First-principles data

| Formula | Space group | Case | Theory | Remark | As 3d core-level shift (CLS) referenced to the ideal bulk crystal [eV] |
|---|---|---|---|---|---|
| zinc-blende GaAs | #216 | Zn–Li defect pair (Zn_Ga–Liᵢ), charge 0, atom: As with 3 Ga at 2.45 to 2.47 Å, 1 Li at 2.46 Å and 1 Zn at 2.50 Å, 2.5 Å from the defect | HSE06 ΔSCF on r²SCAN geometries | such values missed their lab check; one k-point can split like atoms by about 0.3 eV | -0.14 |